Calculated properties

## 2H-LiNbS2 (P6_3/mmc, no. 194), at 12 GPa
DFT (PBEsol) results
relative volume change: -10.26 %

## SiC (P3m1), at 5 GPa
DFT (PBEsol) results
relative volume change: -2.142 %

## LaCu2 (P6/mmm, no. 191), at 10 GPa
DFT (PBEsol) results
relative volume change: -10.58 %

## V2AlC MAX phase (P63/mmc), at 3 GPa
DFT (PBEsol) results
relative volume change: -1.544 %

## B2NP (P3m1, no. 156), at 4.5 GPa
DFT (r2SCAN) results
relative volume change: -1.922 %

## rhombohedral lanthanum aluminate (R-3c, no. 167), at 4 GPa
DFT (PBEsol) results
relative volume change: -1.929 %

## wurtzite boron nitride, at 6 GPa
DFT (PBEsol) results
relative volume change: -1.497 %

## CaMg2Sb2 (P-3m1, no. 164), at 1 GPa
DFT (PBEsol) results
relative volume change: -2.227 %